| formula | space group | system | functional | remark | surface formation energy [J/m^2] |
|---|---|---|---|---|---|
| (104)-oriented Ge3La2MgRh4 surface | P-4m2 | - | r2SCAN | - | 1.34 |
| (20-25)-oriented Al3PtZr2 surface | R-3m | - | r2SCAN | - | 2.05 |
| (001)-oriented cubic zirconium mononitride surface | - | - | r2SCAN | - | 1.59 |
| (11-20)-oriented Al3Au2CuEr3 surface | P-62m | - | r2SCAN | - | 1.38 |
| CoSb3 | Im-3 | (310) surface, no spin | r2SCAN | may be polar | 1.00 |
| (101)-oriented Ge2InSb surface | I-42d | - | r2SCAN+rVV10 | - | 0.76 |
| (210)-oriented Ca3Ga2Pt2 surface | Pbcm | - | r2SCAN | - | 0.94 |
| (021)-oriented AlIn15O40Pb8 surface | Cm | - | r2SCAN | - | 0.75 |